Calculated properties

Task: estimate the transition-state theory on r2SCAN+rVV10 result for H2 adsorbed on amorphous Si3N4 with 4.3 NH2 and 4.3 NH per nm², carrying the product of N-H* + Ru(C6H6)(chd) → N-Ru(C6H6)(chd·H)* (simulation cell cross-section 1.16 nm²) (remark: not checked against measurements; one patch of a glass that a learned potential made; the precursor's own reaction is doubtful; the slab has a lower form).
Answer: molecular desorption activation energy from the local Arrhenius slope at 250 °C 0.03 eV, log10 of the prefactor of molecular desorption in s⁻¹ at 250 °C 13.0, common logarithm of k_des in s⁻¹ for the molecularly adsorbed species leaving intact at 150 °C 12.7, common logarithm of k_des in s⁻¹ for the molecularly adsorbed species leaving intact at 250 °C 12.7, common logarithm of k_des in s⁻¹ for the molecularly adsorbed species leaving intact at 350 °C 12.8 and common logarithm of k_des in s⁻¹ for the molecularly adsorbed species leaving intact at 450 °C 12.8

Task: estimate the transition-state theory on ωB97M-V//r2SCAN+rVV10 result for RuO4 adsorbed on amorphous SiO2 with 4.1 OH/nm² (simulation cell cross-section 1.45 nm²) (remark: not checked against measurements; one patch of a glass that a learned potential made; the slab has a lower form).
Answer: molecular desorption activation energy from the local Arrhenius slope at 250 °C 0.51 eV, common logarithm of k_des in s⁻¹ for the molecularly adsorbed species leaving intact at 150 °C 9.1, common logarithm of k_des in s⁻¹ for the molecularly adsorbed species leaving intact at 250 °C 10.3, common logarithm of k_des in s⁻¹ for the molecularly adsorbed species leaving intact at 350 °C 11.1 and common logarithm of k_des in s⁻¹ for the molecularly adsorbed species leaving intact at 450 °C 11.6

Q: What does transition-state theory on optB88-vdW//r2SCAN+rVV10 give for triethylaluminium adsorbed on a full inhibitor layer of aniline (bound by aniline → C6H6N* + ½ H2; 2.6 per nm²), less one molecule per cell, on clean Mo(110) surface (simulation cell cross-section 1.54 nm²) (remark: not checked against measurements; with estimated vibrations)?
A: The molecular desorption activation energy from the local Arrhenius slope at 250 °C is 1.94 eV, the common logarithm of k_des in s⁻¹ for the molecularly adsorbed species leaving intact at 150 °C is -3.2, the common logarithm of k_des in s⁻¹ for the molecularly adsorbed species leaving intact at 250 °C is 1.2 and the common logarithm of k_des in s⁻¹ for the molecularly adsorbed species leaving intact at 350 °C is 4.2.

Task: estimate the transition-state theory on rev-vdW-DF2//r2SCAN+rVV10 result for MoCl5 adsorbed on non-crystalline RuO2 skin on Ru(0001) carrying 3.8 OH groups per nm² (native oxide of ruthenium, modelled) (simulation cell cross-section 1.57 nm²) (remark: not checked against measurements; includes a change of the surface's moments; includes a rearrangement of the surface; its electronic state is in doubt; one patch of a glass that a learned potential made).
Answer: molecular desorption activation energy from the local Arrhenius slope at 250 °C 2.06 eV, common logarithm of k_des in s⁻¹ for the molecularly adsorbed species leaving intact at 150 °C -6.2, common logarithm of k_des in s⁻¹ for the molecularly adsorbed species leaving intact at 250 °C -1.5, common logarithm of k_des in s⁻¹ for the molecularly adsorbed species leaving intact at 350 °C 1.7 and common logarithm of k_des in s⁻¹ for the molecularly adsorbed species leaving intact at 450 °C 4.0

Task: estimate the transition-state theory on rev-vdW-DF2//r2SCAN+rVV10 result for tetrakis(tert-butoxo)hafnium adsorbed on hydroxylated monoclinic ZrO2(-111), with 4.5 bridging OH per nm² (1.33 nm² cell) (remark: not checked against measurements; includes a rearrangement of the surface).
Answer: molecular desorption activation energy from the local Arrhenius slope at 250 °C 1.89 eV, common logarithm of k_des in s⁻¹ for the molecularly adsorbed species leaving intact at 150 °C 2.1, common logarithm of k_des in s⁻¹ for the molecularly adsorbed species leaving intact at 250 °C 6.4, common logarithm of k_des in s⁻¹ for the molecularly adsorbed species leaving intact at 350 °C 9.3 and common logarithm of k_des in s⁻¹ for the molecularly adsorbed species leaving intact at 450 °C 11.4

Task: estimate the transition-state theory on optB88-vdW//r2SCAN+rVV10 result for bis(cyclopentadienyl)dimethylhafnium adsorbed on a full inhibitor layer of pyridine (bound by pyridine → C5H4N* + ½ H2; 4.7 per nm²) on clean W(110) surface (simulation cell cross-section 1.48 nm²) (remark: not checked against measurements; with estimated vibrations).
Answer: molecular desorption activation energy from the local Arrhenius slope at 250 °C 0.71 eV, common logarithm of k_des in s⁻¹ for the molecularly adsorbed species leaving intact at 150 °C 9.4, common logarithm of k_des in s⁻¹ for the molecularly adsorbed species leaving intact at 250 °C 11.0 and common logarithm of k_des in s⁻¹ for the molecularly adsorbed species leaving intact at 350 °C 12.1

Task: estimate the transition-state theory on optB88-vdW//r2SCAN+rVV10 result for Mo(CO)6 adsorbed on a full inhibitor layer of butylamine (bound by BuNH2 + OH* → C4H10N* + H2O; 3.6 per nm²), less one molecule per cell, on amorphous Al2O3 with 7.2 OH/nm² (simulation cell cross-section 1.11 nm²) (remark: not checked against measurements; one patch of a glass that a learned potential made; the slab has a lower form; with estimated vibrations).
Answer: molecular desorption activation energy from the local Arrhenius slope at 250 °C 0.74 eV, common logarithm of k_des in s⁻¹ for the molecularly adsorbed species leaving intact at 150 °C 7.6, common logarithm of k_des in s⁻¹ for the molecularly adsorbed species leaving intact at 250 °C 9.3 and common logarithm of k_des in s⁻¹ for the molecularly adsorbed species leaving intact at 350 °C 10.4

Task: estimate the transition-state theory on optB88-vdW//r2SCAN+rVV10 result for diethyl sulfide adsorbed on amorphous HfO2 with 6.7 OH per nm² (1.19 nm² cell) (remark: not checked against measurements; one patch of a glass that a learned potential made).
Answer: molecular desorption activation energy from the local Arrhenius slope at 250 °C 1.16 eV, common logarithm of k_des in s⁻¹ for the molecularly adsorbed species leaving intact at 150 °C 3.1, common logarithm of k_des in s⁻¹ for the molecularly adsorbed species leaving intact at 250 °C 5.7, common logarithm of k_des in s⁻¹ for the molecularly adsorbed species leaving intact at 350 °C 7.5 and common logarithm of k_des in s⁻¹ for the molecularly adsorbed species leaving intact at 450 °C 8.8

Q: What does transition-state theory on r2SCAN+rVV10 give for (ethylcyclopentadienyl)(pyrrolyl)ruthenium adsorbed on TiN(111) terminated by a full O overlayer where the next N plane would sit, with one H per three O (simulation cell cross-section 0.93 nm²) (remark: not checked against measurements)?
A: The molecular desorption activation energy from the local Arrhenius slope at 250 °C is 1.27 eV, the log10 of the prefactor of molecular desorption in s⁻¹ at 250 °C is 18.7, the common logarithm of k_des in s⁻¹ for the molecularly adsorbed species leaving intact at 150 °C is 3.5, the common logarithm of k_des in s⁻¹ for the molecularly adsorbed species leaving intact at 250 °C is 6.4, the common logarithm of k_des in s⁻¹ for the molecularly adsorbed species leaving intact at 350 °C is 8.3 and the common logarithm of k_des in s⁻¹ for the molecularly adsorbed species leaving intact at 450 °C is 9.7.

Task: estimate the transition-state theory on ωB97M-V//r2SCAN+rVV10 result for HfCl4 adsorbed on a full inhibitor layer of ethanol (bound by EtOH + OH* → C2H5O* + H2O; 4.1 per nm²), less one molecule per cell, on amorphous TiO2 with 4.1 OH per nm² (1.46 nm² cell) (remark: not checked against measurements; one patch of a glass that a learned potential made; with estimated vibrations).
Answer: molecular desorption activation energy from the local Arrhenius slope at 250 °C 2.20 eV, common logarithm of k_des in s⁻¹ for the molecularly adsorbed species leaving intact at 150 °C -8.4, common logarithm of k_des in s⁻¹ for the molecularly adsorbed species leaving intact at 250 °C -3.4 and common logarithm of k_des in s⁻¹ for the molecularly adsorbed species leaving intact at 350 °C 0.0

Q: What does transition-state theory on optB88-vdW//r2SCAN+rVV10 give for MoCl5 adsorbed on a full inhibitor layer of butanal (bound by butanal → C4H7O* + H*; 3.8 per nm²), less one molecule per cell, on pristine C54-TiSi2(001) (simulation cell cross-section 1.57 nm²) (remark: not checked against measurements; a better pose may have been missed; the slab has a lower form; with estimated vibrations)?
A: The molecular desorption activation energy from the local Arrhenius slope at 400 °C is 1.87 eV, the common logarithm of k_des in s⁻¹ for the molecularly adsorbed species leaving intact at 250 °C is 1.3, the common logarithm of k_des in s⁻¹ for the molecularly adsorbed species leaving intact at 400 °C is 5.4 and the common logarithm of k_des in s⁻¹ for the molecularly adsorbed species leaving intact at 550 °C is 7.9.

Q: What does transition-state theory on optB88-vdW//r2SCAN+rVV10 give for HfCl4 adsorbed on a full inhibitor layer of acetylacetone (enol) (bound by Hacac → C5H7O2* + ½ H2; 2.4 per nm²) on clean Pt(111) surface (simulation cell cross-section 1.67 nm²) (remark: not checked against measurements; with estimated vibrations)?
A: The molecular desorption activation energy from the local Arrhenius slope at 250 °C is 0.93 eV, the common logarithm of k_des in s⁻¹ for the molecularly adsorbed species leaving intact at 150 °C is 6.0, the common logarithm of k_des in s⁻¹ for the molecularly adsorbed species leaving intact at 250 °C is 8.2 and the common logarithm of k_des in s⁻¹ for the molecularly adsorbed species leaving intact at 350 °C is 9.6.

Q: What does transition-state theory on optB88-vdW//r2SCAN+rVV10 give for bis(ethylcyclopentadienyl)ruthenium adsorbed on a full inhibitor layer of 1-hexyne (bound by BuCCH → C6H9* + ½ H2; 6.1 per nm²), less one molecule per cell, on clean Cu(111) surface (simulation cell cross-section 1.48 nm²) (remark: not checked against measurements; with estimated vibrations)?
A: The molecular desorption activation energy from the local Arrhenius slope at 250 °C is 0.89 eV, the common logarithm of k_des in s⁻¹ for the molecularly adsorbed species leaving intact at 150 °C is 7.6, the common logarithm of k_des in s⁻¹ for the molecularly adsorbed species leaving intact at 250 °C is 9.7 and the common logarithm of k_des in s⁻¹ for the molecularly adsorbed species leaving intact at 350 °C is 11.0.

Task: estimate the transition-state theory on r2SCAN+rVV10 result for bis(ethylcyclopentadienyl)ruthenium adsorbed on amorphous Si2N2O with 1.7 NH2, 3.4 OH and 3.4 NH per nm² (1.18 nm² cell) (remark: not checked against measurements; one patch of a glass that a learned potential made; the slab has a lower form).
Answer: molecular desorption activation energy from the local Arrhenius slope at 250 °C 0.85 eV, log10 of the prefactor of molecular desorption in s⁻¹ at 250 °C 17.4, common logarithm of k_des in s⁻¹ for the molecularly adsorbed species leaving intact at 150 °C 7.3, common logarithm of k_des in s⁻¹ for the molecularly adsorbed species leaving intact at 250 °C 9.3, common logarithm of k_des in s⁻¹ for the molecularly adsorbed species leaving intact at 350 °C 10.6 and common logarithm of k_des in s⁻¹ for the molecularly adsorbed species leaving intact at 450 °C 11.5

Q: What does transition-state theory on rev-vdW-DF2//r2SCAN+rVV10 give for tetrakis(dimethylamido)hafnium adsorbed on bare NiAl(110) surface (simulation cell cross-section 0.92 nm²) (remark: not checked against measurements; crowded by its periodic images)?
A: The molecular desorption activation energy from the local Arrhenius slope at 250 °C is 2.00 eV, the common logarithm of k_des in s⁻¹ for the molecularly adsorbed species leaving intact at 150 °C is -0.3, the common logarithm of k_des in s⁻¹ for the molecularly adsorbed species leaving intact at 250 °C is 4.3, the common logarithm of k_des in s⁻¹ for the molecularly adsorbed species leaving intact at 350 °C is 7.3 and the common logarithm of k_des in s⁻¹ for the molecularly adsorbed species leaving intact at 450 °C is 9.5.